Simulation summary

orthorhombic ordered AuBr0.5I0.5 in Amm2, no. 38, +1% (010) biaxial strain by PBE+D3(BJ) → density of states at the Fermi level 0.084 states/eV per atom, strain-induced change in total energy 1.891 meV per atom, mean in-plane normal stress in the tension-positive convention 1.040 GPa
Cu5As in R32 by PBE → density of states at the Fermi level 0.329 states/eV per atom
cubic SiTi in Fm-3m, no. 225 by LDA → density of states at the Fermi level 0.270 states/eV per atom, mean Fermi velocity ⟨v_F⟩ 3.519 10⁵ m/s
NiCuAl in P3m1 by r2SCAN → density of states at the Fermi level 0.479 states/eV per atom, mean Fermi velocity ⟨v_F⟩ 5.454 10⁵ m/s
1T-NbTe2 in P-3m1 by vdW-DF-C09 → density of states at the Fermi level 0.697 states/eV per atom, mean Fermi velocity ⟨v_F⟩ 4.355 10⁵ m/s
trigonal Ru3PtRh2 in P3m1, no. 156, (0001) in-plane biaxial strain of -3%, no out-of-plane cell relaxation by PBEsol → density of states at the Fermi level 1.083 states/eV per atom
orthorhombic Rb2MoPAs in Immm, no. 71 by PBE → density of states at the Fermi level 0.977 states/eV per atom
face-centered cubic tungsten by LDA → density of states at the Fermi level 1.230 states/eV per atom